DFT results

compound, space group, theory, result
Al2InGaO6, #146, GGA-PBEsol, density ρ 5.727 g/cm³; nearest-neighbor distance averaged over all atoms 1.910 Å; length of lattice vector a 5.019 Å; c lattice constant 13.34 Å; average distance d_avg from In to the 6 nearest atoms 2.178 Å; average distance d_avg from Al to the 6 nearest atoms 1.935 Å
Bi4SeS5, #11, GGA-PBEsol, density ρ 7.211 g/cm³; nearest-neighbor distance averaged over all atoms 2.688 Å; length of lattice vector a 10.99 Å; lattice parameter b 3.986 Å; c lattice constant 11.30 Å; β (conventional cell) 90.44 °
SnGe3O8, C2, r²SCAN, density ρ 4.199 g/cm³; nearest-neighbor distance averaged over all atoms 1.764 Å; length of lattice vector a 7.031 Å; lattice parameter b 7.026 Å; c lattice constant 7.438 Å; β (conventional cell) 90.23 °
B6AsP2Sb3, #157, GGA-PBE, density ρ 5.112 g/cm³; nearest-neighbor distance averaged over all atoms 2.064 Å; length of lattice vector a 6.054 Å; c lattice constant 5.804 Å; average distance d_avg from P to the 4 nearest atoms 2.041 Å; average distance d_avg from As to the 4 nearest atoms 2.179 Å